First-principles data

## amorphous In-Ga-O with In:Ga = 2:1, In atom (bonded to 6 O at 2.13 to 2.32 Å), pristine structure from quench run 5
r²SCAN with semicore states results
remark: such values missed their lab check, which had only other elements; a learned potential made the glass
quadrupole coupling C_Q of ¹¹⁵In: 291 MHz

## zinc blende SiC, Zn incorporated on the Si sublattice, 3C polytype, charge +1, spin 3/2, about Td symmetry, nucleus: Si with 4 C at 1.88 to 1.89 Å, 3.46 Å from the atom with the most spin, mean of 12 alike
r²SCAN on HSE06 geometries results
remark: the isotropic part lacks core polarization
isotropic ²⁹Si hyperfine coupling a: 1.90 MHz
axial ²⁹Si hyperfine coupling b (A∥ = a + 2b): -0.10 MHz

## InP (space group F-43m), ordered alloy with Sb on 1 of 8 P sites, neutral In8P7Sb cell of symmetry F-43m, in tension along [111], other stresses relaxed
r²SCAN results
shortest In-P distance (among the unstrained crystal's neighbours, at the highest stress): 2.58 Å
longest In-P distance (among the unstrained crystal's neighbours, at the highest stress): 3.00 Å
shortest In-Sb distance (among the unstrained crystal's neighbours, at the highest stress): 2.78 Å
longest In-Sb distance (among the unstrained crystal's neighbours, at the highest stress): 2.97 Å

## Ta4N3 (space group I4/mmm), interstitial Sn, vacancy-ordered rock-salt structure
PBEsol on r²SCAN geometries results
remark: not checked against measurements
solution energy (against bulk Sn): 8.33 eV

## hydroxylated α-cristobalite SiO2(101) (single silanols, 4.9 OH/nm²), reaction Mg-O-H* + TiCl4 → Mg-O-TiCl3* + HCl (next cycle's ligand exchange; following O-H* + MgCp2 → O-Mg(C5H5)* + CpH and then O-Mg(C5H5)* + H2O → O-Mg(OH)* + CpH; the grafted Mg is bonded to two O and one OH of the surface), cell area 1.63 nm²
transition-state theory on HSE06-D3(BJ)//r²SCAN+rVV10 results
remark: r2SCAN+rVV10 missed its lab check on barriers; other bonds change too; the products lie above the transition state; the reference surface relaxed to a lower form; the starting fragment isn't quite the equation's
log10 of the rate constant of crossing the barrier in s⁻¹ (from the adsorbed state, 100 °C): 3.3
log10 of the rate constant of crossing the barrier in s⁻¹ (from the adsorbed state, 200 °C): 5.3
log10 of the rate constant of crossing the barrier in s⁻¹ (from the adsorbed state, 300 °C): 6.6
log10 of the rate constant of crossing the barrier in s⁻¹ (from the adsorbed state, 400 °C): 7.5

## α-Al2O3 (space group No. 167), H interstitial next to Ga incorporated on the Al sublattice, spin-polarized, total moment 0 μB at charge state +1 and 1 μB at charge state 0, not the lowest-energy structure but a metastable one at charge state +1
r²SCAN + one-dimensional multiphonon theory with HSE06 coupling results
remark: one charge is never the lowest (negative U); the carrier changes its orbital on the way; one vibration describes it poorly; from an extrapolated curve; other routes probably dominate; such values missed their lab check badly, and real capture can be far faster
direct multiphonon capture cross-section at 300 K (electron capture at charge +1): 7.9e-19 cm²

## GaP, P vacancy next to Mg incorporated on the Ga sublattice, charge -2, atom: P with 3 Ga at 2.32 to 2.34 Å and 1 Mg at 2.52 Å, 2.5 Å from the defect
PBEsol ΔSCF on r²SCAN geometries results
remark: such values missed their lab check, which had only other elements; one k-point can split like atoms by about 0.3 eV
core-level P 2p binding-energy shift (relative to the perfect crystal): -0.99 eV

## amorphous In-Ga-O with In:Ga = 1:5, O atom (bonded to 4 Ga at 1.92 to 2.23 Å), pristine structure from quench run 5
LAK on r²SCAN geometries results
remark: such values missed their lab check; a learned potential made the glass
quadrupole coupling C_Q of ¹⁷O: -2.38 MHz

## bare Ru(0001) surface, band of the bend of CH bonded to two C and Ru (mixed with the bend of CH bonded to two C; the 2nd highest in wavenumber of 6 such; one mode per cell) at the reacting site before the step C5H5* + H* → CpH (earlier: CpH dissociates at a bond to H), 1.0 nm² surface cell
PBEsol results
remark: not checked against measurements
infrared intensity (per cell, field normal to the surface): 0.0 km/mol

## Al(CH3)3 on Al-terminated theta-phase CuAl2(001) with a preadsorbed iodine density of 6.8 × 10¹⁴ atoms/cm², supercell area of 1.46 nm²
rev-vdW-DF2 results
remark: this method missed its lab check on clean surfaces; the surface itself rearranges; it binds differently on the clean surface
change in adsorption energy from the clean surface (positive if weaker): 0.49 eV

## cubic Sc2O3, H interstitial next to Zr incorporated on the Sc sublattice, charge 0, C1 symmetry, local vibrational mode: the highest of 3
r²SCAN results
share of the mode's kinetic energy (on the defect's H): 0.98
angle of the motion from a ⟨111⟩ direction (for the defect's H): 18 degrees

## amorphous In-Ga oxide (In:Ga = 1:1), In atom (bonded to 5 O; 3.64 Å from the defect) at an O vacancy with one H 2.4 Å away (charge -1; as H on metal; the missing O was bonded to 1 In and 2 Ga; the metals nearest to the vacant site are Ga at 1.3 Å, In at 1.9 Å, Ga at 2.2 Å, Ga at 3.6 Å and In at 3.6 Å)
r²SCAN results
remark: not checked against measurements; a learned potential made the glass; metals trap two of the electrons, and in HSE06 such forms are almost never as stable as charge +1; without the cell's charged background, about 0.2 eV higher per unit of positive charge; with the core hole its sign may differ
initial-state In 1s binding-energy shift (relative to its element's mean in the defect-free film): 0.35 eV
initial-state In 1s binding-energy shift (relative to the same atom without the defect): -0.05 eV

## reaction Sc(Me-amd)Cp2* → Sc(CH3NC(CH3)NCH2)Cp2* + H* on Sc/Si-terminated ScSi(010) (axes c < a < b), Me-amd: N,N'-dimethylacetamidinate
RPBE//rev-vdW-DF2 results
remark: an adsorbate's ring lies on the surface, and has nearly left its metal; further bonds break past the saddle
activation barrier from the adsorbed reactant: 1.10 eV

## NH2/NH-terminated β-Si3N4(0001) (6.0 NH2/nm², 6.0 NH/nm²), etch step (*N)2(*NH)Si(CH3) + HF(g) + H2O(g) → (*N)2SiF(CH3)···*NH2 + H2O(g) (HF adding across the Si-N back bond (to *NH), with H2O as the proton's relay), cell area 1.50 nm²
RPBE//r²SCAN+rVV10 results
remark: r2SCAN+rVV10 missed its lab check on barriers; a proton is already shared or passed in the adsorbed state
activation barrier (from the adsorbed state): 1.64 eV

## amorphous HfO2 on an amorphous InGaZn4O7 substrate, O vacancy (charge +2; 2.0 Å into the amorphous InGaZn4O7 from the interface; nearest its centre are O at 0.8 Å, Ga at 1.8 Å and Zn at 2.1 Å) in a stack
PBEsol on HSE06 geometries results
remark: atoms' shifts narrowly missed their lab check; one small model of the interface; includes a wider rearrangement of the stack; atoms move off their sites
initial-state O 1s binding-energy shift caused by the defect (mean over 2 atoms 3.4 Å from the defect's centre): 0.29 eV
initial-state O 1s binding-energy shift caused by the defect (one atom 3.5 Å from the defect's centre): 1.12 eV
initial-state O 1s binding-energy shift caused by the defect (one atom 3.7 Å from the defect's centre): -0.38 eV

## Ru at the Σ9 (111)/(-1-15)[1-10] asymmetric tilt grain boundary in fcc Cu, substituting for Cu, 1.0 solute atoms per nm²
r²SCAN + Landauer transport results
remark: this method missed its lab check on pure metals' clean boundaries; a lower structure may exist; may not be converged
specific resistance added to the clean boundary's: 0.135 fΩ m²
specific resistance: 0.277 fΩ m²
mean electron reflection probability (incident from the (111) grain): 23.3 %
mean electron reflection probability (incident from the (-1-15) grain): 24.2 %
Landauer conductance per area: 0.8561 ×10¹⁵ S/m²

## OH on Ir(211) in the presence of preadsorbed EtCp (1.6 ligands/nm²), supercell area of 1.82 nm²
optB88-vdW//rev-vdW-DF2 results
remark: the same calculation in rev-vdW-DF2 missed its lab check on clean surfaces
formation energy (against H2O(g) and H2(g)): -0.64 eV

## Ru at the Σ11 (113)[1-10] symmetric tilt grain boundary in bcc Mo, 1.01 solute atoms per nm²
PBEsol results
remark: the same calculation in r2SCAN missed its lab check
segregation energy from its most stable site in bulk Mo (negative if bound) (most stable site): -1.01 eV

## bixbyite In2O3, O interstitial next to Mo incorporated on the In sublattice, lowest-energy structure taken separately for each charge
HSE06 results
remark: the supercell may bias an open shell's anisotropy; not checked against measurements
change in formation energy at a hydrostatic volume change of -1.5% (charge 0): 26 meV
change in formation energy at a hydrostatic volume change of +1.5% (charge 0): -28 meV
change in formation energy at -2% biaxial strain in the (001) plane in the most favourable orientation (charge 0): 38 meV
change in formation energy at +2% biaxial strain in the (001) plane in the most favourable orientation (charge 0): -41 meV
change in formation energy at -1% strain under uniaxial stress along [110] in the most favourable orientation (charge 0): -38 meV
change in formation energy at +1% strain under uniaxial stress along [110] in the most favourable orientation (charge 0): -45 meV

## wurtzite GaN (space group P63mc), B on Ga's site, charge +1, C3v symmetry, local vibrational mode: the highest of 6, 2-fold degenerate
HSE06 at r²SCAN's lattice results
harmonic wavenumber: 943 cm-1

## short-circuited Nb(111)/wurtzite AlN(0001)/Nb(111) capacitor, 8 cation layers thick, bcc Nb strained to match the film, abrupt interfaces, single domain
PBEsol with a finer k-mesh on r²SCAN+rVV10 geometries results
remark: the same calculation in HSE06 missed its lab check; an electrode reconstructed
electron barrier (interface that the polarization points away from): 2.02 eV
electron barrier (interface that the polarization points toward): 2.21 eV
hole barrier (interface that the polarization points away from): 2.20 eV
hole barrier (interface that the polarization points toward): 2.01 eV

## the aqueous cleavage of the Si-O bond of SiF3-OSiH3 (a cluster model of SiO2) by water, 4 further explicit waters, in pure water, associative path
DLPNO-CCSD(T)/CBS//B3LYP-D4 plus ωB97M-V/SMD solvation results
remark: this method missed its lab check; the change with temperature is unreliable
log10 of the Eyring rate per bond in s⁻¹ (80 °C, in pure water): 5.4
log10 of the Eyring rate per bond in s⁻¹ (160 °C, in pure water): 5.3

## amorphous In-Ga-O with In:Ga = 1:2, O atom (bonded to 2 In and 1 Ga; 3.75 Å from the defect) at an O vacancy (charge +2; the missing O was bonded to 1 In and 2 Ga; nearest metals Ga at 2.0 Å, Ga at 2.3 Å, In at 2.5 Å, Ga at 2.9 Å and Ga at 3.1 Å)
r²SCAN results
remark: such values missed their lab check; a learned potential made the glass
quadrupole coupling C_Q of ¹⁷O: -4.44 MHz
field-gradient asymmetry η: 0.87

## a-InGaZnO (In:Ga:Zn = 1:2:1), In atom (bonded to 6 O; to 5 O without the defect; 3.60 Å from the defect) at an O vacancy holding one H (charge +1; as H on metal; the missing O was bonded to 1 In and 2 Ga; nearest metals Ga at 1.9 Å, In at 2.1 Å, Ga at 2.4 Å, Zn at 2.8 Å and In at 3.6 Å)
r²SCAN results
remark: such values missed their lab check, which had only other elements; a learned potential made the glass
quadrupole coupling C_Q of ¹¹⁵In: 344 MHz
field-gradient asymmetry η: 0.21

## hexagonal GeO2, Si incorporated on the Ge sublattice next to Al incorporated on the Ge sublattice, charge -1, C1 symmetry, local vibrational mode: the 8th highest of 11, in a phonon gap
r²SCAN results
share of the mode's kinetic energy (on a nearby Ge): 0.04
share of the mode's kinetic energy (on an O 1.75 Å from the defect's Al, the lower in share of 2 such): 0.03

## gaseous MnO2, name: manganese dioxide
binary-encounter-Bethe (BEB) theory on Hartree-Fock orbitals with an ωB97M-V threshold results
remark: not checked against measurements; its ionization threshold is unsure
electron-impact ionization rate coefficient (Maxwellian electrons, kT = 2 eV): 9.5e-17 m³/s
electron-impact ionization rate coefficient (Maxwellian electrons, kT = 3 eV): 8.1e-16 m³/s
electron-impact ionization rate coefficient (Maxwellian electrons, kT = 5 eV): 5.6e-15 m³/s
electron-impact ionization rate coefficient (Maxwellian electrons, kT = 10 eV): 3.2e-14 m³/s

## h-BN (space group P63/mmc), Al on B's site next to B on N's site, at the measured lattice, charge -1, spin 1/2, about Cs symmetry, nucleus: Al with 3 N at 1.77 to 2.05 Å and 1 B at 1.91 Å, part of the defect, 1.91 Å from the atom with the most spin
r²SCAN on HSE06 geometries results
quadrupole coupling eQVzz/h of ²⁷Al: 19.4 MHz
net spin on the atom (in its Voronoi cell): 0.122 electrons

## borophosphosilicate glass with three B and two P to 14 Si (modelled as Si28B6P4O75), reaction P-O + HCl → P-Cl + H-O of one molecule with one P-O bond, at one 1.57 Å bond picked as typical, with the attacked P bonded to 4 O, and the leaving O to 1 P and 1 Si at an angle of 123° to the bond
transition-state theory on r²SCAN+rVV10 results
remark: not checked against measurements; the glass is a bond-switching model; no tunnelling or back reaction
log10 of the prefactor in s⁻¹ (including the zero-point term, 25 °C): 12.3
log10 of the prefactor in s⁻¹ (including the zero-point term, 400 °C): 12.4
log10 of the prefactor in s⁻¹ (including the zero-point term, 900 °C): 12.4

## amorphous In-Zn-O with In:Zn = 2:1, In atom (bonded to 6 O; 3.81 Å from the defect) at interstitial H (charge -1; as H on metal; nearest metals Zn at 1.7 Å, In at 1.9 Å, Zn at 2.8 Å, Zn at 3.0 Å and Zn at 3.4 Å)
r²SCAN results
remark: not checked against measurements; a learned potential made the glass; usually not the lowest form at this charge; includes a lasting rearrangement of the glass; without the cell's charged background, about 0.2 eV higher per unit of positive charge; with the core hole its sign may differ
initial-state In 1s binding-energy shift (relative to its element's mean in the defect-free film): 0.07 eV
initial-state In 1s binding-energy shift (relative to the same atom without the defect): -0.10 eV

## bond-breaking attack by two HF on the Si–C bond of the low-k SiOCH model cluster Si(OSiH3)(OH)2–CH3 in water, 3 extra explicit H2O, [preassociated etchant] = 1 M, associative mechanism
ωB97M-V/SMD//B3LYP-D4 results
remark: this method missed its lab check
Gibbs energy of the reactant complex relative to the separated reactants (25 °C): 24.3 kJ/mol
Gibbs energy of the first transition state relative to the separated reactants (Si-F forms and 2 H transfers, 25 °C): 74.2 kJ/mol
Gibbs energy of the intermediate relative to the separated reactants (adduct, 25 °C): 54.6 kJ/mol
Gibbs energy of the second transition state relative to the separated reactants (Si-C breaks and 2 H transfers, 25 °C): 170.9 kJ/mol
Gibbs energy of the product complex relative to the separated reactants (25 °C): -85.5 kJ/mol

## amorphous HfO2 on an amorphous InGaZnO4 substrate, In atom (bonded to 4 O at 2.16 to 2.34 Å and 1 Ga at 2.77 Å; 1.9 Å from the defect's centre; 6.3 Å into the amorphous InGaZnO4 from the other interface) at an O vacancy (charge 0; 6.3 Å into the amorphous InGaZnO4 from the interface) in a stack
PBEsol ΔSCF on HSE06 geometries results
remark: atoms' shifts narrowly missed their lab check; one small model of the interface; includes a wider rearrangement of the stack
core-level In 3d binding-energy shift (relative to the mean line inside the amorphous InGaZnO4 without the defect): 0.04 eV
initial-state part of the In 3d shift (relative to the mean line inside the amorphous InGaZnO4 without the defect): 0.37 eV
final-state (screening) part of the In 3d shift (relative to the mean line inside the amorphous InGaZnO4 without the defect): -0.33 eV

## Al(C2H5)3 adsorbed on Al-terminated RuAl(100) precovered with 7.4 CO per nm², 1.07 nm² cell
r²SCAN+rVV10//rev-vdW-DF2 results
remark: the same calculation in rev-vdW-DF2 missed its lab check on clean surfaces; the layer rearranges into a lower form than its reference
adsorption energy (negative if bound): -1.43 eV